polar dissociation of an isolated InCl2I molecule to InClI⁺ and Cl⁻ by electron impact by PBE0-D3(BJ)//ωB97X-D3(BJ) (remark: not checked against measurements) => thermochemical threshold Eth(0 K) 7.78 eV
electron-impact dissociative attachment of BFBr gas forming BF and Br⁻ by ωB97M-V//ωB97X-D3(BJ) (remark: not checked against measurements) => thermochemical threshold Eth(0 K) -1.33 eV